First-principles data

[r2SCAN] S at the Σ5 (001) twist grain boundary in fcc Ir, one solute atom per 0.74 nm² (remark: this method missed its lab check): lowest segregation energy, referenced to a substitutional site in bulk Ir (negative values favour segregation) = -1.75 eV